DFT results

At the PET-OMAD-S (machine-learned potential) level, HfTiVN3 in P3m1, trigonal shows a bulk elastic modulus of 260 GPa. At the SCAN level, W shows a DOS near E_F (about ±0.2 eV) of 0.408 states/eV per atom, an average electron speed at the Fermi level of 9.035 10⁵ m/s, a shear modulus (VRH average) of 156.2 GPa, an aggregate Young's modulus Y (VRH) of 406.5 GPa, a C11 of 590.5 GPa and a C12 of 216.6 GPa. When it is measured, the shear modulus is 158 GPa, the Young's modulus is 390 GPa (fiber), the C11 is 513 GPa (single crystal) and the C12 is 198 GPa (bcc, single crystal, 298 K). According to GFN1-xTB (tight binding), InGaP2 in P3m1, trigonal has a frequency of the lowest Γ-point optical mode (negative values denote imaginary frequencies) of 54.51 cm-1. At the DFT (PBE) level, Ni4GeSi3 in R3, rhombohedral (uniaxial strain ∥ [1-100]: -1.2%) shows a DOS near E_F (about ±0.2 eV) of 0.384 states/eV per atom, a strain energy per atom of 0.665 meV per atom and a σ (uniaxial, tension positive) of -1.701 GPa. According to DFT (PBE), Ga2AlAs3 in P3m1, trigonal has a computed energy gap of 0.52 eV. According to SevenNet-l3i5+D3(BJ) (machine-learned potential), Y3Ga2AlN6 in Cm, monoclinic has a frequency of the lowest Γ-point optical mode (negative values denote imaginary frequencies) of 85.28 cm-1. At the DFT (PBE) level, In6SbBi5 in Pmm2 (+1% biaxial strain in the (001) plane) shows an average volume per atom of 31.1 A^3/atom. According to PET-MAD-S 1.6 (machine-learned potential), Hf5Zr5Pt6 in Amm2, orthorhombic (under biaxial strain of +1.5% in the (001) plane) has an average volume per atom of 19.8 A^3/atom. At the DFT (r2SCAN) level, Zr2SnHfO8 in I-42m, tetragonal shows a frequency of the lowest Γ-point optical mode (negative values denote imaginary frequencies) of 44.69 cm-1. According to DFT (PBEsol), Rb2MnF4 in I4/mmm (+1.5% biaxial strain in the (001) plane, other dimensions held) has a highest spin moment of any atom of 4.494 μB, a strain energy per atom of 1.536 meV per atom and a half-trace of the in-plane stress tensor (compression negative) of 1.354 GPa. At the DFT (PBE) level, In4As3Sb in Amm2, orthorhombic (under biaxial strain of -3% in the (001) plane) shows a strain energy per atom of 12.15 meV per atom and a half-trace of the in-plane stress tensor (compression negative) of -2.153 GPa. At the PET-OMAD-S+D3(BJ) (machine-learned potential) level, Ga2TeSe in P-3m1, trigonal shows a frequency of the lowest Γ-point optical mode (negative values denote imaginary frequencies) of 15.11 cm-1.